DFT results

beta-Si₃N₄ in P6₃/m, Hg_Si, net spin 1 μB at charge -1 and 0 μB at charge -2
functional: HISS
remark: such barriers missed their lab check, and real ones can be far lower
Marcus barrier for hole capture in charge state -2: 0.60 eV

α-quartz SiO2 in P3221, As on Si's site next to P on Si's site, charge -1, spin 1/2, about C1 symmetry, nucleus: O with 1 Si at 1.58 Å and 1 As at 2.07 Å, 2.07 Å from the atom with the most spin
functional: r2SCAN on HSE06 geometries
remark: this charge is never the stable one; in a test radical the isotropic part was over 25% off the all-electron value
¹⁷O isotropic hyperfine coupling constant: -5.81 MHz
¹⁷O axial hyperfine parameter b with A∥ = a + 2b: -9.95 MHz

reaction cyclo[CCH2CHCHCHCHCHCH]* → CH2CCHCHCHCHCHCH* on Al-terminated θ-CuAl2(001)
functional: r2SCAN+rVV10//rev-vdW-DF2
remark: not checked against measurements
surface reaction energy ΔE, each adsorbate in its own cell: -0.93 eV

orthorhombic RhSi in Pnma, off-center O on Si's site
functional: r2SCAN + defect scattering theory
remark: not checked against measurements; only the initial slope, as a whole at.% may add far less
isotropic average of the dilute-limit defect resistivity per at.%: 310 μΩ cm per at.%
a-axis residual resistivity per atomic percent in the dilute limit: 683 μΩ cm per at.%
b-axis residual resistivity per atomic percent in the dilute limit: 45.9 μΩ cm per at.%
c-axis residual resistivity per atomic percent in the dilute limit: 200 μΩ cm per at.%

NbSi₂(10-12) slab with one Ag atom substituted at the Nb site 1.2 Å below its Si-terminated surface
functional: RPBE on rescaled rev-vdW-DF2 geometries
remark: the same calculation in rev-vdW-DF2 missed its lab check on pure metals
formation energy of substitutional Ag on the Nb site (referenced to the elemental solids): 1.96 eV
E_seg (vs. equivalent site 4.1 Å deep, negative when this site is preferred): -1.60 eV

Si₀.₅Ge₀.₅(100)-(2×1) with one H per dimer atom, etch step (*Ge)2(*SiH)GeH + HCl(g) → (*Ge)2GeHCl + *SiH2 (HCl breaking the Ge-Si dimer bond), 1.22 nm² cell
functional: RPBE//r2SCAN+rVV10
remark: r2SCAN+rVV10 missed its lab check on barriers; one random arrangement of the alloy
activation energy from the adsorbed state: 1.43 eV
relative energy of the transition state, with the separated reactants as zero: 1.52 eV
energy barrier for the back reaction: 1.79 eV
overall barrier (largest rise from any state to a later one): 1.52 eV

OH-terminated amorphous HfO₂ (6.7 OH nm⁻²), reaction O-H* + MoOF4 → O-MoF4(OH)*, 1.19 nm² cell
functional: HSE06-D3(BJ)//r2SCAN+rVV10
remark: r2SCAN+rVV10 missed its lab check on barriers; a higher saddle may lie on the way; includes a rearrangement of the surface; one patch of a glass that a learned potential made; other bonds change too; the adsorbed molecule has a nearly broken bond; the saddle may be that of another motion
activation barrier from the adsorbed state: 1.38 eV

an extra Mo atom in amorphous Nb2O5, mean over cells' lowest sites
functional: DD-PBE0 on r2SCAN geometries
remark: not checked against measurements; a learned potential made the glass
transition level ε(5+/6+) measured from the VBM: 2.64 eV
transition level ε(2+/5+) measured from the VBM: 3.49 eV
transition level ε(1+/2+) measured from the VBM: 3.51 eV
transition level ε(0/1+) measured from the VBM: 3.84 eV

hydroxylated α-Al₂O₃(0001) slab carrying 15.3 bridging OH groups per square nanometer of surface, surface Al atom (bonded to 5 O; 1.4 Å below the adsorbate-free surface's top heavy atom) beside the adsorbed product of the step O-H* + WF6 → O-WF5* + HF, coverage 0.73 per nm²
functional: r2SCAN ΔSCF on r2SCAN+rVV10 geometries
remark: its lab check passed, but had no case like this; the product may have lower forms
Al 2p3/2 binding energy shift relative to the substrate peak: 0.38 eV
Al 2p3/2 BE shift from the substrate line (initial-state part only): 0.21 eV
final-state relaxation term in BE(Al 2p3/2) − BE(substrate Al 2p3/2): 0.17 eV

4-atom W cluster on TiN(111), with a full layer of O in the places of the next N, and H on one O in three, lowest form found, unreacted with the surface
functional: DFT-PBEsol
remark: the same calculation in r2SCAN+rVV10 missed its lab check; a much lower form may have been missed; rests on an intact structure that is metastable against reacting with the surface; the program warned about an electronic state; an idealized termination
E_(N−1) + E1 − EN (adsorbed clusters and isolated adatom): 2.85 eV

bare NiSi(010), in the setting Pnma, whose b is the shortest axis, etch step CH3Cl(g) → CH3 (on 1 Si) + Cl (on 1 Si) (CH3Cl breaking its C-Cl bond), 1.13 nm² cell
functional: r2SCAN+rVV10
remark: not checked against measurements; the surface is metastable, as it has a lower form
energy of adsorption before the reaction step (negative if bound): -0.59 eV
product energy with respect to the separated reactants: -3.05 eV

isolated neutral Br–Sr atom pair, lowest electronic state found, spin-unrestricted
functional: scalar-relativistic r2SCAN
⟨S²⟩(R = 1.3 Å): 3.75
⟨S²⟩(R = 1.4 Å): 0.76
⟨S²⟩(R = 1.5 Å): 0.75
⟨S²⟩(R = 1.6 Å): 0.75
⟨S²⟩(R = 1.8 Å): 0.75
⟨S²⟩(R = 2 Å): 0.75